With r²SCAN, we obtain for a Ga atom (bonded to 5 O at 1.88 to 2.08 Å) in amorphous In-Ga-Zn-O (In:Ga:Zn = 1:4:1) (defect-free, quenched sample 3) (remark: such values missed their lab check; a learned potential made the glass) a quadrupole coupling C_Q of ⁷¹Ga of 12.9 MHz and a field-gradient asymmetry η of 0.51. Calculations on a Ga atom (bonded to 4 O; 2.25 Å from the defect) at interstitial H (charge -1; as a hydroxyl; nearest metals Ga at 2.3 Å, Ga at 2.5 Å, Ga at 2.7 Å, Ga at 2.8 Å and Ga at 3.0 Å) in non-crystalline Ga2O3 with LAK on r²SCAN geometries (remark: such values missed their lab check; a learned potential made the glass; metals trap two of the electrons; includes a lasting rearrangement of the glass) yield a quadrupole coupling C_Q of ⁷¹Ga of -24.5 MHz. With LAK on r²SCAN geometries, we obtain for a Ga atom (bonded to 4 O; 3.73 Å from the defect) at an O vacancy holding one H (charge +1; as H on metal; the missing O was bonded to 1 In, 1 Ga and 2 Zn; nearest metals Ga at 1.9 Å, Zn at 2.3 Å, In at 2.5 Å, Zn at 2.6 Å and Ga at 3.2 Å) in amorphous In-Ga-Zn-O (In:Ga:Zn = 3:2:1) (remark: such values missed their lab check; a learned potential made the glass; includes a lasting rearrangement of the glass) a quadrupole coupling C_Q of ⁷¹Ga of -22.3 MHz. Calculations on a Ga atom (bonded to 4 O at 1.84 to 1.90 Å) (the lower in coupling of 2 such) in amorphous In-Ga-Zn-O (In:Ga:Zn = 2:3:1) (defect-free, quenched sample 6) with HSE06 on r²SCAN geometries (remark: such values missed their lab check; a learned potential made the glass) yield a quadrupole coupling C_Q of ⁷¹Ga of 9.0 MHz.